Calculated properties

At the PET-OMat-S (machine-learned potential) level, AuCo3Sn4 (C2/m) (remark: without LO-TO splitting) shows a highest zone-center phonon of 220 cm-1.